strontium hexafluoroaurate in P-4m2, No. 115 was studied in r2SCAN + SOC, where its valence-band spin splitting equals 0.00 meV and its conduction-band spin splitting Δc equals 0.00 meV. Within r2SCAN + SOC, NaLuAs2O7 in C2 is found to have a valence-band spin splitting of 23 meV, a spin-splitting parameter α of the valence band of 0.17 eV Å and a conduction-band spin splitting Δc of 0.00 meV. Within r2SCAN + SOC, C7H7NO4 in Pna21 is found to have a valence-band spin splitting of 0.00 meV and a conduction-band spin splitting Δc of 0.00 meV. LiCa2MnH6 in Fm-3m was studied in r2SCAN + SOC, where its valence-band spin splitting equals 0.00 meV, its spin-splitting parameter α of the valence band equals 0.00 eV Å, its conduction-band spin splitting Δc equals 0.00 meV and its spin-splitting parameter α of the conduction band equals 0.00 eV Å. C8H8FNO2 in P21/c, No. 14 was studied in r2SCAN + SOC, where its valence-band spin splitting equals 0.00 meV, its spin-splitting parameter α of the valence band equals 0.00 eV Å, its conduction-band spin splitting Δc equals 0.00 meV and its spin-splitting parameter α of the conduction band equals 0.00 eV Å. NaBeSb in P63/mmc, No. 194 was studied in r2SCAN + SOC, where its valence-band spin splitting equals 0.00 meV, its spin-splitting parameter α of the valence band equals 0.00 eV Å, its conduction-band spin splitting Δc equals 0.00 meV and its spin-splitting parameter α of the conduction band equals 0.00 eV Å. Within r2SCAN + SOC, calcium titanate in Imma, No. 74 is found to have a valence-band spin splitting of 0.00 meV, a spin-splitting parameter α of the valence band of 0.00 eV Å, a conduction-band spin splitting Δc of 0.00 meV and a spin-splitting parameter α of the conduction band of 0.00 eV Å. Within r2SCAN + SOC, Tl2ZrBr5F in I4mm, No. 107 is found to have a valence-band spin splitting of 0.00 meV, a spin-splitting parameter α of the valence band of 0.06 eV Å and a conduction-band spin splitting Δc of 0.00 meV. Within r2SCAN + SOC, KLiCu2Se2 in P-3m1, No. 164 is found to have a valence-band spin splitting of 0.00 meV, a spin-splitting parameter α of the valence band of 0.00 eV Å, a conduction-band spin splitting Δc of 0.00 meV and a spin-splitting parameter α of the conduction band of 0.00 eV Å. CsHgAsO4 in P21/m, No. 11 was studied in r2SCAN + SOC, where its valence-band spin splitting equals 0.00 meV, its spin-splitting parameter α of the valence band equals 0.00 eV Å, its conduction-band spin splitting Δc equals 0.00 meV and its spin-splitting parameter α of the conduction band equals 0.00 eV Å. Within r2SCAN + SOC, Ta2Pd3S8 in Pbam, No. 55 is found to have a valence-band spin splitting of 0.00 meV, a spin-splitting parameter α of the valence band of 0.00 eV Å, a conduction-band spin splitting Δc of 0.00 meV and a spin-splitting parameter α of the conduction band of 0.00 eV Å. Within r2SCAN + SOC, C4H6CdO2S4 in C2/c, No. 15 is found to have a valence-band spin splitting of 0.00 meV, a spin-splitting parameter α of the valence band of 0.00 eV Å, a conduction-band spin splitting Δc of 0.00 meV and a spin-splitting parameter α of the conduction band of 0.00 eV Å. Within r2SCAN + SOC, Na2AsS3 in C2/m, No. 12 is found to have a valence-band spin splitting of 0.00 meV, a spin-splitting parameter α of the valence band of 0.00 eV Å, a conduction-band spin splitting Δc of 0.00 meV and a spin-splitting parameter α of the conduction band of 0.00 eV Å. Within r2SCAN + SOC, PbHSe in P21/c, No. 14 is found to have a valence-band spin splitting of 0.00 meV, a spin-splitting parameter α of the valence band of 0.00 eV Å, a conduction-band spin splitting Δc of 0.00 meV and a spin-splitting parameter α of the conduction band of 0.00 eV Å. SrGeO3 in C2/c was studied in r2SCAN + SOC, where its valence-band spin splitting equals 0.00 meV, its spin-splitting parameter α of the valence band equals 0.00 eV Å, its conduction-band spin splitting Δc equals 0.00 meV and its spin-splitting parameter α of the conduction band equals 0.00 eV Å. Within r2SCAN + SOC, AuSc2NpO8 in C2/m is found to have a valence-band spin splitting of 0.00 meV, a spin-splitting parameter α of the valence band of 0.00 eV Å, a conduction-band spin splitting Δc of 0.00 meV and a spin-splitting parameter α of the conduction band of 0.00 eV Å.